Calculated properties

With r2SCAN+rVV10, we obtain for Rb2BaThSe4 (P2/m) an occupied Th 5f band center relative to the valence band maximum of -0.80 eV, a number of electrons in occupied 4p states per Se atom of 5.0 and an occupied Se 4p band center relative to the valence band maximum of -1.16 eV. Calculations on PuP2O6F2 (C2/m) with r2SCAN+rVV10 shifted to the HSE06 gap yield a refractive index at 589 nm for light polarized nearly perpendicular to the ab plane of 1.60, a b-axis refractive index at 589 nm of 1.73 and a principal refractive index at 589 nm (9° from a) of 1.74. Calculations on IrZn13 (C2/m) with r2SCAN meta-GGA yield a volume of 14 A^3/atom. With r2SCAN meta-GGA, we obtain for YPtZnAl2 (I4mm) a Pt–Al nearest-neighbor distance of 2.48 Å, a Pt–Zn nearest-neighbor distance of 2.49 Å and an Y–Zn nearest-neighbor distance of 3.12 Å. With r2SCAN meta-GGA, we obtain for Au4Sn3Bi (Cmmm) an elastic constant C44 of 1.9 GPa, an elastic constant C55 of 56.8 GPa and an elastic constant C66 of 2.4 GPa. Calculations on SrAu3Ga (P63/mmc) with r2SCAN meta-GGA yield an electric field gradient V_zz at Sr of -3.00 ×10²¹ V/m², a Sr quadrupolar asymmetry parameter η_Q of 0.00, a Sr quadrupolar coupling constant C_Q (absolute value) of 22.2 MHz, a highest zero-field quadrupole resonance frequency of the Sr nuclei of 3.69 MHz, an electric field gradient V_zz at Ga of 2.80 ×10²¹ V/m² and a Ga quadrupolar asymmetry parameter η_Q of 0.00. With r2SCAN shifted to the HSE06 gap, we obtain for calcium pyroborate (Ca2B2O5) (P-1) a static index of refraction (electronic only) of 1.64, an optical permittivity ε_opt of 2.68, a n at 589 nm of 1.65, a Δn(λ → ∞) of 0.081, a birefringence value (Δn) at λ = 589 nm of 0.084 and an Abbe number (ν_d) of 66. Calculations on Cs2Na3TlO4 (P21/c) with r2SCAN meta-GGA yield a modulus of rigidity (G) of 16.5 GPa, a Young modulus of 43.5 GPa, a lateral contraction ratio ν of 0.32, a ρ of 5.23 g/cm3, a bulk modulus B of 39.6 GPa and an A^U of 0.38.